First-principles data

According to rSCAN, Ba2RuGaO6 (Fm-3m) (remark: not the ground state) has a magnetic moment of 0.3 μB per atom.
According to LDA, Ti2VCN2 (Cm) has a magnetic moment of 0.0 μB per atom.
At the AM05 level, CuZnCa4O6 (C2/m) shows a magnetic moment of 0.1 μB per atom.
According to r2SCAN, NiYSb (P63/mmc) (on the lattice of YNiAs) has a magnetic moment of 0.0 μB per atom.
At the HSE06 level, MnCu8 (I4/mmm) (remark: not the ground state) shows a magnetic moment of 0.5 μB per atom.
At the r2SCAN+rVV10 level, Co7Ir (Fm-3m) (on the lattice of IrRh7) shows a magnetic moment of 1.9 μB per atom.
According to PBEsol+SOC, PbFe2Ba3O9 (P-3m1) (remark: not the ground state) has a magnetic moment of 0.5 μB per atom.
According to optB88-vdW, FePt2Hg (P4/mmm) has a magnetic moment of 0.9 μB per atom.